Calculated properties

Task: estimate the mBEEF result for AlGa4N2As3 (space group Cm).
Answer: theoretical band gap 0.00 eV

Q: What does optB88-vdW give for a two-dimensional structure of LiH2N (space group C2/c) (3 layers)?
A: The ionization potential is 4.52 eV.

Q: What does PBEsol give for Ga2Al3InPAs5 (space group Cm)?
A: The cell volume per atom is 23.2 A^3/atom.

Task: estimate the HSE06 result for Hf_Ta in tantalum vanadium carbide (Ta2V2C3) (space group P-1) (1 in 10).
Answer: ΔE_sub -0.40 eV

Q: What does r2SCAN give for intermetallic Sc3Pd2Zn3 (space group P-62m)?
A: The density of states N(E) averaged over approximately E_F ± 0.2 eV is 0.593 states/eV per atom.

Task: estimate the PBEsol result for NaHf2ZrO6 (space group Cm) (remark: doubtful: the cell and its end members may not have kept one structure).
Answer: energy of mixing ΔE_mix (reference states: NaZr3O6 and NaHf3O6, both in space group Cm) -9.448 meV atom⁻¹

Q: What does WC give for a (10-10)-oriented Al3As2Sb surface (space group P6_3mc) (3.6 Å film)?
A: The electron affinity χ is 3.41 eV.

Task: estimate the r2SCAN result for Pb_Al in intermetallic BaMgPdAl (space group R3m) (1 in 8).
Answer: density of states N(E) averaged over approximately E_F ± 0.4 eV 0.652 states/eV per atom

Q: What does PBEsol give for a (10-10)-oriented intermetallic RuCo3 surface (space group P-3m1) (8.9 Å film)?
A: The theoretical band gap is 0.00 eV.

Q: What does HISS give for Co3Cu (space group R-3m)?
A: The density of states N(E) averaged over approximately E_F ± 0.2 eV is 0.270 states/eV per atom, the DOS spin polarization near E_F is -30.10 % and the maximum local spin moment is 2.072 μ_B.

Q: What does r2SCAN give for the (100) surface plane of indium selenide (In2Se5) (space group I4/m) (10.9 Å film)?
A: The theoretical direct gap E_g,dir is 1.677 eV.

Q: What does HSE06 give for intermetallic CoAgAl2 (space group Cmme)?
A: The heat of formation is -0.09 eV atom⁻¹.

Q: What does HSE06 give for the (010) surface plane of hafnium antimonide (HfSb2) (space group Pnnm) (18.7 Å film)?
A: The theoretical band gap is 0.00 eV.

Task: estimate the HISS result for Cu2SrSiS4 (space group I-42m).
Answer: theoretical largest energy gap near the Fermi level 3.089 eV and theoretical energy of the lowest unoccupied state relative to the highest occupied state 3.089 eV
In the lab, Cu2SrSiS4 (trigonal) shows a band gap of 3.04 eV.

Q: What does r2SCAN give for Sn_In (site 2 of 3) in indium gallium aluminum arsenide (In3Ga2Al3As8) (space group P222) (1 in 6)?
A: The ΔE_sub is 1.37 eV.

Q: What does r2SCAN give for Zn2AgCu3Si2S8 (space group P1)?
A: The m_e* is 0.25 mₑ.